{"formula": "SrCdOSe", "sg": "P6₃mc", "case": "lattice fixed to that of BaCdOSe", "xc": "PBEsol", "remark": "without LO-TO splitting", "highest optical phonon frequency at Γ [cm-1]": 484}
{"formula": "Gd₂Si₂O₇", "sg": "C2/m", "xc": "r2SCAN", "remark": "without LO-TO splitting", "highest optical phonon frequency at Γ [cm-1]": 1065}
{"formula": "Ti3Pt4", "sg": "I4/mmm", "case": "+0.8% uniaxial strain along [100]", "xc": "PET-MAD-S 1.6 (machine-learned potential)", "remark": "without LO-TO splitting", "highest optical phonon frequency at Γ [cm-1]": 249}
{"formula": "Ta₂Ti₂Ru", "sg": "I4/mmm", "xc": "PBEsol", "remark": "without LO-TO splitting", "highest optical phonon frequency at Γ [cm-1]": 276}
{"formula": "GeIBr₂", "sg": "C2/m", "case": "at a pressure of 6 GPa", "xc": "optB88-vdW", "remark": "without LO-TO splitting", "highest optical phonon frequency at Γ [cm-1]": 313}
{"formula": "PdAg3", "sg": "I4/mmm", "xc": "MACE-MPA-0 (machine-learned potential)", "remark": "without LO-TO splitting", "highest optical phonon frequency at Γ [cm-1]": 163}
{"formula": "GaGeSb", "sg": "R3̄m", "xc": "LDA", "remark": "without LO-TO splitting", "highest optical phonon frequency at Γ [cm-1]": 257}
{"formula": "hcp Fe", "xc": "HSE06", "remark": "without LO-TO splitting", "highest optical phonon frequency at Γ [cm-1]": 343}
{"formula": "NiSbSe", "sg": "Pmn21", "xc": "PET-OMat-S (machine-learned potential)", "remark": "without LO-TO splitting", "highest optical phonon frequency at Γ [cm-1]": 212}
{"formula": "LaCu₄Pd", "sg": "F4̄3m", "xc": "HSE06", "remark": "without LO-TO splitting", "highest optical phonon frequency at Γ [cm-1]": 246}
{"formula": "Sn5S2Se3", "sg": "I4/mmm", "xc": "PBEsol", "remark": "without LO-TO splitting", "highest optical phonon frequency at Γ [cm-1]": 181}
{"formula": "Sr₄Zn", "sg": "Pm3̄m", "xc": "HSE06", "remark": "without LO-TO splitting", "highest optical phonon frequency at Γ [cm-1]": 146}
{"formula": "Au₂Ag₂Al", "sg": "I4/mmm", "xc": "PBEsol", "remark": "without LO-TO splitting", "highest optical phonon frequency at Γ [cm-1]": 262}
{"formula": "Be₃HgS₃Se", "sg": "P3m1", "xc": "PBEsol", "remark": "without LO-TO splitting", "highest optical phonon frequency at Γ [cm-1]": 633}
{"formula": "Ba₂P", "sg": "Fm3̄m", "xc": "HISS+SOC", "remark": "without LO-TO splitting", "highest optical phonon frequency at Γ [cm-1]": 189}
{"formula": "LaPdSi", "sg": "I41md", "case": "+2.25% uniaxial strain along [110]", "xc": "PET-OMat-S (machine-learned potential)", "remark": "without LO-TO splitting", "highest optical phonon frequency at Γ [cm-1]": 292}
{"formula": "La₂Ga₃C", "sg": "Imm2", "xc": "HSE06", "remark": "without LO-TO splitting", "highest optical phonon frequency at Γ [cm-1]": 505}
{"formula": "Rb₆OTe₂", "sg": "P3̄m1", "case": "lattice fixed to that of Cs₆OTe₂", "xc": "PBEsol+D4", "remark": "without LO-TO splitting", "highest optical phonon frequency at Γ [cm-1]": 238}
{"formula": "Pt₅Al", "sg": "Cmmm", "xc": "PET-OMAD-S (machine-learned potential)", "remark": "without LO-TO splitting", "highest optical phonon frequency at Γ [cm-1]": 256}
{"formula": "Ga₂AsSb", "sg": "P4̄m2", "case": "(001) in-plane biaxial strain of +1.5%", "xc": "r2SCAN", "remark": "without LO-TO splitting", "highest optical phonon frequency at Γ [cm-1]": 247}
{"formula": "RbPtO₆I", "sg": "P312", "xc": "r2SCAN+D3(BJ)-ATM", "remark": "without LO-TO splitting", "highest optical phonon frequency at Γ [cm-1]": 670}
{"formula": "LuTeCl", "sg": "P4/nmm", "case": "lattice fixed to that of CeTeCl", "xc": "PBEsol", "remark": "without LO-TO splitting", "highest optical phonon frequency at Γ [cm-1]": 239}
{"formula": "VRuPtAu", "sg": "Pmmm", "case": "(100) in-plane biaxial strain of -3%", "xc": "PBEsol", "remark": "without LO-TO splitting", "highest optical phonon frequency at Γ [cm-1]": 242}
{"formula": "Cd₄Zn₃S₆Se", "sg": "R3m", "case": "at a pressure of 2 GPa", "xc": "Stillinger-Weber (force field)", "remark": "without LO-TO splitting", "highest optical phonon frequency at Γ [cm-1]": 460}